DFT results

wurtzite ZnO with Mg on 33.3% of the cation sites, (0001) film at -2% biaxial strain, one quasi-random Zn32Mg16O48 cell by r2SCAN+rVV10 → density 4.893 g cm⁻³, effective polar phonon frequency for E ⊥ c 454 cm^-1, effective polar phonon frequency for E ∥ c 437 cm^-1
F₂ adsorbate on an unpassivated Si₀.₅Ge₀.₅(100) substrate, p(2×2) buckled-dimer reconstruction, coverage 0.82 per nm², reacted: split into 2 × F (on Si), 1 F-F bond opened by RPBE-D3//r2SCAN+rVV10 (remark: the same calculation in r2SCAN+rVV10 missed its lab check; one random arrangement of the alloy) → energy change on reactive adsorption of the gas-phase molecule (negative if exothermic) -8.30 eV
wz-AlN with Sc on 50% of all cation sites, ordered into alternate cation layers along c, unstrained Al₂₄Sc₂₄N₄₈ supercell by DFT-PBEsol → a 3.328 Å, c 5.097 Å
bare Cu(111), reaction RuO4 → RuO4* (between the inhibitors) at a full inhibitor layer of benzotriazole (bound by benzotriazole → C6H4N3* + ½ H2; 4.7 per nm²), 1.48 nm² cell by rev-vdW-DF2//r2SCAN+rVV10 (remark: not checked against measurements; the adsorbed precursor is ionized, so this holds only at about one per cell; the inhibitors move aside, over an unknown barrier; the top may be a constrained point on the way into the layer) → surface reaction barrier starting from the adsorbed state 1.65 eV